DFT results

1. BAlNSb in Pmm2: PET-MAD-S 1.6 (machine-learned potential) E$_{f}$ 0.00 eV per atom
2. Zr4CoCu in I422: DFT (PBE) E$_{f}$ -0.18 eV per atom
3. Cd$_{2}$OFCl in Cmme: SevenNet-l3i5 (machine-learned potential) E$_{f}$ -1.36 eV per atom
4. cubic Laves phase Co$_{2}$Ti: PET-OMat-S (machine-learned potential) E$_{f}$ -0.31 eV per atom
5. CoAg in Cmmm: SevenNet-l3i5 (machine-learned potential) E$_{f}$ 0.26 eV per atom
6. InBN$_{2}$ in P3m1: SevenNet-l3i5 (machine-learned potential) E$_{f}$ 0.13 eV per atom
7. Mn2PCl in R-3m: r2SCAN meta-GGA (remark: not the ground state; doubtful: it includes the strain energy of another functional's geometry) E$_{f}$ -0.45 eV per atom
8. Al$_{4}$Ru$_{8}$Nb$_{3}$Ti in R$\bar{3}$m: DFT (PBEsol) E$_{f}$ -0.67 eV per atom
9. MgCdSSe in R3m: DFT (PBEsol) E$_{f}$ -0.92 eV per atom
10. VZrTiSi$_{6}$ in P2: DFT-LDA (remark: doubtful: it includes the strain energy of another functional's geometry) E$_{f}$ -0.58 eV per atom
11. AlGaBAs$_{3}$ in P3m1: SevenNet-0 (machine-learned potential) E$_{f}$ -0.12 eV per atom
12. TaMnLiO$_{4}$ in P4$_{3}$22: PBE+U E$_{f}$ -2.83 eV per atom
13. In2Al5P7 in I-4m2: PBE+D3 (remark: doubtful: it includes the strain energy of another functional's geometry) E$_{f}$ -0.54 eV per atom
14. β-quartz germanium dioxide: DFT (PBE) E$_{f}$ -1.54 eV per atom; vs lab value: GeO2 (hexagonal, P3121): formation enthalpy -132.58 kcal/mol (298 K, fluorine bomb calorimetry)
15. CoY$_{4}$Mg in F$\bar{4}$3m: DFT (PBE) E$_{f}$ -0.15 eV per atom
16. AlIn$_{2}$Sc$_{2}$N$_{5}$ in R3m: DFT (PBEsol) E$_{f}$ -0.99 eV per atom
17. GeZrO4 in P21/c: DFT (PBE) E$_{f}$ -2.44 eV per atom
18. Hf$_{2}$PbBaO$_{6}$ in Pmm2: DFT (PBE) (remark: doubtful: it includes the strain energy of another functional's geometry) E$_{f}$ -2.99 eV per atom
19. Ni$_{3}$Ru$_{5}$Ge$_{4}$ in Pmm2: DFT (PBEsol) E$_{f}$ -0.10 eV per atom
20. MgSnO2 in P4/nmm: MACE-MPA-0 (machine-learned potential) (remark: doubtful: it includes the strain energy of another functional's geometry) E$_{f}$ -1.94 eV per atom
21. SnAu$_{3}$Sb in P2/m: PET-OMat-S (machine-learned potential) E$_{f}$ -0.08 eV per atom
22. VWTi$_{2}$O$_{8}$ in Cmmm: DFT (PBEsol) (remark: not the ground state) E$_{f}$ -2.66 eV per atom
23. Al$_{2}$YTiO$_{6}$ in P4/mmm: DFT (PBE) E$_{f}$ -2.69 eV per atom
24. MoTaGeSi$_{3}$ in Amm2: r2SCAN meta-GGA E$_{f}$ -0.30 eV per atom
25. Pt$_{2}$GeSi in P2$_{1}$/m: DFT (PBEsol) E$_{f}$ -0.62 eV per atom
26. AgO$_{2}$ in Cmcm: r2SCAN+rVV10 E$_{f}$ 0.35 eV per atom
27. Nb$_{3}$TaIn$_{2}$Ge$_{4}$Sb$_{2}$ in I4mm: r2SCAN+rVV10 (remark: doubtful: it includes the strain energy of another functional's geometry) E$_{f}$ -0.19 eV per atom
28. CSi$_{2}$O$_{6}$ in C222: r2SCAN meta-GGA (remark: doubtful: it includes the strain energy of another functional's geometry) E$_{f}$ -2.26 eV per atom
29. NbVS$_{4}$ in Cmmm: revPBE E$_{f}$ -0.88 eV per atom
30. Ti$_{2}$SrCaO$_{6}$ in P4/mmm: DFT (PBEsol) E$_{f}$ -3.25 eV per atom
31. zinc germanium nitride in R3m: DFT (PBE) (remark: doubtful: it includes the strain energy of another functional's geometry) E$_{f}$ -0.12 eV per atom
32. GeSi$_{2}$N$_{4}$ in P2$_{1}$/m: DFT (PBEsol) E$_{f}$ -0.85 eV per atom